First-principles data

Co₄Ni₃ [Immm], (100) surface plane, t_film = 3.6 Å / vdW-DF2 / electronic density of states near the Fermi level (within about 0.2 eV): 1.285 states/eV per atom / spin polarization near the Fermi level: -78.97 % / highest spin magnetic moment among all atomic sites: 1.837 μ_B
Ta₂Si [I4/mcm], Fe incorporated on the Si sublattice, on 1 of 8 sublattice sites / LAK (remark: doubtful: it includes the strain energy of another functional's geometry) / substitution energy: 1.64 eV
scheelite-type BaWO4 [I41/a], Cs substituting for Ba, 1 in 4 / HSE06 / calculated width of the largest electronic gap close to E_F: 5.396 eV / calculated E_LUMO − E_HOMO: 0.476 eV / net spin magnetisation per cell: 1 μ_B / highest spin magnetic moment among all atomic sites: 0.253 μ_B
K₂SrCd₂O₄ [C2/m] / MACE-MPA-0 (machine-learned potential) / V/N: 19.8 Å^3/atom
Ca₄AlSn₃ [C2/c], Zr incorporated on the Ca sublattice, on 1 of 16 sublattice sites / vdW-DF2 / electronic density of states near the Fermi level (within about 0.4 eV): 0.355 states/eV per atom
La₂Cu₂GeSn [P-6m2], (11-20) surface plane, t_film = 4.4 Å / HSE06 (remark: doubtful) / calculated direct band gap: 0.598 eV
Ca₂Zn₃ [Immm] / LDA / electronic density of states near the Fermi level (within about 0.4 eV): 0.579 states/eV per atom
Sr2SnS3 [C2/c], (001) surface, 11.9 Å film / HSE06 / valence band maximum below the vacuum level: 3.95 eV
La₈P₄Se₃ [C2/m] / PBEsol / electronic density of states near the Fermi level (within about 0.4 eV): 0.592 states/eV per atom / polycrystalline shear modulus in the Voigt-Reuss-Hill approximation: 37.57 GPa / Young's modulus (Voigt–Reuss–Hill average): 95.48 GPa / ν_H: 0.271 / longitudinal sound velocity v_l (polycrystalline): 4.565 km s⁻¹ / S-wave velocity of the polycrystalline material: 2.560 km s⁻¹
MgZn₇S₄Se₄ [P3m1], neutral vacant S site (site 3 of 4), 48-atom supercell, referenced to the pure elements / MACE-MPA-0 (machine-learned potential) / formation enthalpy: 3.84 eV
Cs₂MgCrH₆ [P-3m1] / PBEsol+SOC / highest spin magnetic moment among all atomic sites: 1.920 μ_B / magnitude of the largest atomic orbital magnetic moment: 0.030 μ_B
Hf2ZnN [R-3m], (11-20) surface, 6.4 Å film / MACE-MPA-0 (machine-learned potential) / surface formation energy: 1.74 J/m2